First-principles data

Calculations on Sn substituting for In in Sc2InC (R-3m) (1 in 7) with DFT-r2SCAN yield a density of states within about 0.4 eV of the Fermi level of 0.408 states/eV per atom.
With r2SCAN-L, we obtain for tetragonal Ge₂Mg₃ (P4₃2₁2) a density of states within about 0.4 eV of the Fermi level of 0.283 states/eV per atom.